{"compound": "HfO2", "space_group": "Pca21", "system": "Mg on Hf's site, net spin 1 μB at charge -1 and 0 μB at charge -2", "method": "HISS", "remark": "one charge is never the lowest (negative U)", "ΔQ (-1/-2) [amu^½ Å]": 3.21, "maximum atomic displacement between charge states -1 and -2 [Å]": 0.18}
{"compound": "(101) surface of α-cristobalite SiO₂ with 4.9 Q³ silanols/nm²", "system": "band of the Si-O stretch of OH bonded to Si (mixed with the bend of OH bonded to Si; motion of the slab's own bonds; 5 modes per cell) at the reacting site after the step Hf-O-H* + AlMe3 → Hf-O-AlMe2* + CH4 (earlier: HfCl4 binds at O-H and loses Cl as HCl, then H2O replaces the grafted group's Cl with OH, releasing HCl (three times)), 1.6 nm² per periodic cell", "method": "r2SCAN+rVV10", "remark": "such values missed their lab check in r2SCAN+rVV10; the product may have lower forms", "harmonic wave number of the lowest-energy mode in the band [cm⁻¹]": 927, "position of the band's highest-lying mode in the harmonic approximation [cm⁻¹]": 1000, "ω_harm for an E-field along the surface normal [cm⁻¹]": 947, "IR frequency in the harmonic approximation, with the E-field along the surface [cm⁻¹]": 941}